DFT results

[PBEsol ΔSCF on r²SCAN+rVV10 geometries] fluorinated monoclinic HfO2(001), with 7.6 bridging F per nm², surface Hf atom (bonded to 4 O and 2 F, and to F of the adsorbate; 1.0 Å below the adsorbate-free surface's top heavy atom) beside intact adsorbed MoF6, coverage 0.95 per nm² (remark: its lab check passed, but had no case like this; one of several forms of this termination; the surface is metastable, as it has a lower form; partly dissociated, with a bond stretched by over 18%; its calibration, in a metal, may not carry over; at best metastable, as a reacted form is lower; less sure for a transition metal in a compound): core-level Hf 4f7/2 binding energy (from the vacuum level of the adsorbate-free surface, calibrated to one measured line) = 23.01 eV